revPBE gives monoclinic ordered Sn0.125Ge0.125Si0.75O2 [C2/m] (remark: doubtful: it includes the strain energy of another functional's geometry) an enthalpy of mixing ΔH_mix from the C2/m end members GeSi3O8 and SnSi3O8 of 11.66 meV atom⁻¹.